Si2 W1 in No. 139, substrate-free layer, 1.14 nm thick, parallel to the (110) plane, slab of 5 atomic layers, ordered Cl adlayer (5.6 atoms/nm²) on the top surface by r²SCAN → relaxed interlayer spacing (layers 1 and 2 from the top) 2.252 Å, relaxed interlayer spacing (layers 2 and 3 from the top) 2.281 Å, relaxed interlayer spacing (layers 3 and 4 from the top) 2.273 Å
O interstitial near the interface between Al₂O₃ and Ga-terminated GaAs(001), 1.0 Å into the amorphous Al2O3 from interface 2, the lower cation-terminated (001) face of GaAs against Al2O3, bonded to 1 Al + 2 Ga at charge +2, bonded to 1 Al + 2 Ga at charge -2, Fermi level at the VBM of GaAs, against O2 molecules by r²SCAN (remark: one site in one model; the defect moves or rebonds away from this site; not checked against measurements) → formation energy (charge -2) -0.55 eV
dissociation of Si₃H₈* into SiH₃SiH₂* and SiH₃* on the Si-terminated Mo₃Si(110) slab precovered by CO at 3.0 per nm², slab area 1.35 × 10⁻¹⁴ cm² per cell by r²SCAN+rVV10//rev-vdW-DF2 (remark: not checked against measurements; it may split as it lands; an adsorbate has partly split) → reaction energy (each species adsorbed separately) -1.27 eV
monoclinic HfO₂, Zr atom occupying a Hf lattice site next to a W atom occupying a Hf lattice site, charge +1, spin 1/2, about C1 symmetry, nucleus: O with 1 W at 1.91 Å and 2 Hf at 2.15 to 2.19 Å, 1.91 Å from the atom with the most spin by DD-PBE0 on HSE06 geometries → isotropic ¹⁷O hyperfine coupling a 3.50 MHz, axial ¹⁷O hyperfine coupling b (A∥ = a + 2b) -5.94 MHz, quadrupole coupling eQVzz/h of ¹⁷O 2.67 MHz, net spin on the atom (in its Voronoi cell) 0.030 electrons
adsorbate-free (0001) surface of the α polymorph of Al₂O₃, band of the antisymmetric deformation of CH3 bonded to N (mixed with the umbrella of CH3 bonded to N; 8 modes per cell) at the reacting site after the step SiMe2(NMe2)2 → SiMe2(NMe2)* + NMe2*, computational cell 1.4 nm² in area by rev-vdW-DF2 (remark: not checked against measurements; other bonds also changed, which the equation doesn't show; the product may have lower forms) → infrared intensity (per cell, field normal to the surface) 21 km/mol
AlSb (F-43m) with Si on 1.56% of the Al sites (2.7×10²⁰ cm⁻³), periodic array of neutral dopants, at the undoped r2SCAN+rVV10 lattice, no spin-orbit coupling by TASK on r²SCAN geometries (remark: not checked against measurements; one dopant per cell can't show mixed charge states) → number of free carriers per dopant in the host's bands 0.00
HCOOH adsorbed on Ru(0001) precovered with 1.3 dmpd per nm², 1.59 nm² cell, dmpd: 2,4-dimethylpentadienyl by r²SCAN+rVV10//rev-vdW-DF2 (remark: the same calculation in rev-vdW-DF2 missed its lab check on clean surfaces) → adsorption energy (negative if bound) -0.90 eV
Ga1 N1, Zn atom occupying a Ga lattice site next to a Zn atom occupying a Ga lattice site, charge -1, spin 1/2, about Cs symmetry, nucleus: N with 2 Ga at 1.92 to 1.93 Å and 2 Zn at 2.06 to 2.07 Å, with the most spin by DD-PBE0 on HSE06 geometries → isotropic ¹⁴N hyperfine coupling a 16.5 MHz, axial ¹⁴N hyperfine coupling b (A∥ = a + 2b) 25.2 MHz, quadrupole coupling eQVzz/h of ¹⁴N 3.67 MHz, net spin on the atom (in its Voronoi cell) 0.521 electrons